Task: estimate the DFT (r2SCAN) result for tetragonal Pt2TiScSr in I-4m2.
Answer: electric field gradient V_zz at Sr 4.42 ×10²¹ V/m², η_Q(Sr) 0.00, magnitude of e²qQ/h at the Sr site 32.6 MHz, frequency of the uppermost Sr NQR line 5.44 MHz, electric field gradient V_zz at Sc 4.33 ×10²¹ V/m² and η_Q(Sc) 0.00

Q: What does r²SCAN + SOC give for orthorhombic Co10ZrSc in Pmmm?
A: The magnetocrystalline anisotropy constant is 3.33 MJ/m³, the magnetocrystalline energy is 0.32 meV per magnetic atom, the anisotropy field is 7.3 T, the κ (magnetic hardness) is 1.77, the BH_max limit is 264 kJ/m³ and the magnetization due to electron spin is 1.15 T.

Task: estimate the r²SCAN+U result for hexagonal WCe3O6Cl3 in P6_3/m.
Answer: valence-band separation E_v1 − E_v2 within the VBM spin channel 0.00 eV and energy offset to the valence-band maximum of the other spin channel 2.26 eV

Q: What does DFT (r2SCAN) give for monoclinic TaScSr2S6 in P2_1/c?
A: The Ta–S nearest-neighbor distance is 2.43 angstrom, the Sc–S nearest-neighbor distance is 2.54 angstrom and the Sr–S nearest-neighbor distance is 2.97 angstrom.

Task: estimate the DFT (r2SCAN) result for Sr2AgO3 in Immm.
Answer: formation energy from the elements -2.11 eV atom⁻¹

Q: What does DFT (r2SCAN) give for rhombohedral Co12CaB6 in R-3m?
A: The bulk modulus B is 206 GPa.

Task: estimate the DFT (r2SCAN) result for La2Rh2Cu in C2/c.
Answer: 450 nm reflectance 52 %, 550 nm reflectance 52 %, 633 nm reflectance 53 % and 650 nm reflectance 53 %

Task: estimate the DFT (r2SCAN) result for hexagonal Cr2Ti3Si3 in P6_3/mcm.
Answer: modulus of elasticity in shear 101 GPa, E-modulus 247 GPa, ν 0.22, density 5.04 g/cm3, bulk modulus B 147 GPa and Ranganathan–Ostoja-Starzewski anisotropy index 0.53

Q: What does r²SCAN shifted to the HSE06 gap + SOC give for monoclinic BiLiB2O5 in C2/c?
A: The long-wavelength refractive index is 1.87, the optical permittivity ε_opt is 3.48, the real part of the complex refractive index at 589 nm is 1.91, the double refraction at long wavelengths is 0.127, the optical birefringence at 589 nm is 0.144 and the Abbe number (ν_d) is 28.

Q: What does DFT (r2SCAN) give for hexagonal ZnScSi in P6_3/mmc?
A: The n(Sc 3d) per atom summed over filled states is 2.2, the E_F-referenced center of mass of the occupied Sc 3d partial DOS is -2.18 eV, the n(Zn 3d) per atom summed over filled states is 9.9, the E_F-referenced center of mass of the occupied Zn 3d partial DOS is -8.17 eV, the n(Si 3p) per atom summed over filled states is 3.7 and the E_F-referenced center of mass of the occupied Si 3p partial DOS is -3.43 eV.

Q: What does DFT (r2SCAN) give for hexagonal In6Pt4Ca in P-6m2?
A: The DOS(E_F) (with SOC) is 0.40 per eV per atom.

Task: estimate the r²SCAN+rVV10 result for monoclinic H14B12O12 in P2_1/c.
Answer: ⟨q_Bader⟩(H) 0.65 e, ⟨q_Bader⟩(B) 0.67 e and ⟨q_Bader⟩(O) -1.42 e

Q: What does DFT (r2SCAN) give for Ti4MoN4 in I4/m?
A: The C16 is 27.1 GPa.

Q: What does r²SCAN+rVV10 give for Na4Ac3NpS8 in R-3m?
A: The Np spin moment magnitude (with SOC) is 3.56 Bohr magnetons and the net spin magnetic moment including spin–orbit interaction is 3.87 μB per formula unit.

Task: estimate the r²SCAN+rVV10 result for triclinic C13H15ClN2O4 in P-1.
Answer: electron effective mass m* along a direction tilted 21° from the reciprocal axis a* 1.9 m₀, m_e* at 17° from c 4.2 m₀ and effective electron mass at 4° to the b* axis 13 m₀

Q: What does r²SCAN+rVV10 give for ZrCl in P-3m1?
A: The d ln M/d ln V is 0.20 and the bulk modulus B is 39.9 GPa.